Simulation summary

* LiZnPO4(100) surface [Pna2_1], LiZnO2 termination above O, from the bulk band edges: r²SCAN E_vac − E_VBM 7.16 eV
* monoclinic HfO2 [P2_1/c], S_{O}–N_{i} complex: r²SCAN (remark: S_O–N_i(+3) can rearrange into a lower defect; S_O–N_i can rearrange into a lower defect; a level of S_O–N_i may be missing) metastable (+4/+3) defect level above the top of the valence band 0.37 eV, metastable (+3/+2) defect level above the top of the valence band 1.18 eV
* diamond cubic Si [Fd-3m], Sb_{Si}–Si_{i} complex: r²SCAN (remark: the host may rearrange around Sb_Si–Si_i(-1)) acceptor ionization energy (0/−1) 0.64 eV
* Mn2NbAl(100) surface [Fm-3m], NbAl termination above 2 Mn: r²SCAN E_vac − EF 3.80 eV
* ScMg2Ag(111) surface [F-43m], Mg termination above Mg and Ag: r²SCAN E_vac − EF 2.93 eV
* La3AgO6 [P2/m], point defect La_{Ag}: r2SCAN with HSE06 band edges (+3/+2) defect level above the top of the valence band 0.57 eV, (+3/+2) defect level below the bottom of the conduction band 1.90 eV, (+2/0) defect level above the top of the valence band 0.83 eV, (+2/0) defect level below the bottom of the conduction band 1.64 eV
* GeAsSe [C2/m], Cl on Se's site: r2SCAN+rVV10 with HSE06 band edges (remark: further charges may be stable) (+1/−1) defect level above the top of the valence band 0.62 eV, (+1/−1) defect level below the bottom of the conduction band 0.46 eV
* ordered Cd0.2Zn0.8Te0.8S0.2 [Imm2], point defect V_{S}: r2SCAN+rVV10 with HSE06 band edges (+2/0) defect level above the top of the valence band 0.41 eV, (+2/0) defect level below the bottom of the conduction band 1.60 eV, acceptor ionization energy (0/−1) 1.57 eV, (0/−1) defect level below the bottom of the conduction band 0.44 eV, (−1/−2) defect level above the top of the valence band 1.63 eV, (−1/−2) defect level below the bottom of the conduction band 0.38 eV
* beta-Ga2O3 [C2/m], interstitial Cu: HSE (+2/+1) defect level above the top of the valence band 1.33 eV, (+2/+1) defect level below the bottom of the conduction band 2.88 eV, (+1/0) defect level above the top of the valence band 4.18 eV, donor ionization energy (+1/0) 0.03 eV
* zinc-blende InP, vanadium diffusing interstitially, charge state +2, unpaired electrons: 3: HSE three-dimensional diffusion barrier 0.95 eV
* CaSn(BO3)2 [R-3], point defect V_{O}: r2SCAN with HSE06 band edges (remark: further charges may be stable) no-phonon line energy for hole trapping by the defect in charge state 0 2.97 eV, reorganization energy for hole capture by the q = 0 defect 2.01 eV, mean energy of the phonons coupled to hole capture by a centre of charge 0 58 meV, lower-bound Huang-Rhys factor for capture of a hole by the defect with charge 0 34.5, classical hole capture barrier (q = 0) 0.12 eV, vertical emission energy for radiative hole capture by the 0 state 0.97 eV
* SrCaSn(101) surface [Pnma], SrSn termination above Sr, from the bulk band edges: r²SCAN electron affinity (EA) 2.47 eV
* SrPdSn3(001) surface [I4mm], Pd termination above 2 Sn: r²SCAN E_vac − EF 4.52 eV
* As1.25Ni0.75Se3 [P21/c], random alloy: r2SCAN+rVV10 (remark: The cell didn't keep the structure that is given, since its atoms moved up to 1.1 Å from their sites and it was strained by 7%, so its values are those of a distorted form) alloy mixing energy E_mix 119.2 meV per atom, regular-solution interaction parameter 1.271 eV per shared site, net spin magnetic moment per atom 0.08 μB per atom, ρ 5.15 g/cm^3, deviation from Vegard's law, (V − V_Vegard)/V_Vegard 4.9 %
* ScHf4N5 [R-3m]: r²SCAN volume 11.5 Å³/atom
* Ba5Se4S [Immm], Ba vacancy, site 2a at 0 0 0, in the growth that favours it most: r2SCAN+rVV10 with HSE06 band edges (remark: further charges may be stable) formation energy at the VBM for charge state -2 4.10 eV